Simulation summary

HSE06-D3(BJ)//r²SCAN+rVV10 predicts that a neutral Si atom on Ge's site in clean Ge(001)-2×1 at an in-plane strain of −3.0% (in-plane supercell area 1.20 nm²) (remark: r2SCAN+rVV10 missed its lab check) has a segregation energy from the ninth atomic layer to the sixth atomic layer (negative if favourable) of 0.01 eV. RPBE//r²SCAN+rVV10 predicts that a neutral P atom on Si's site in biaxially strained H-covered Si(001)-(2×1), ε = +1.5% (in-plane supercell area 2.44 nm²) (remark: r2SCAN+rVV10 missed its lab check) has a segregation energy from the ninth atomic layer to the sixth atomic layer (negative if favourable) of -0.01 eV and a segregation energy from the ninth atomic layer to the top atomic layer, with that site's H gone to the gas as ½ H2 (negative if favourable) of -0.88 eV.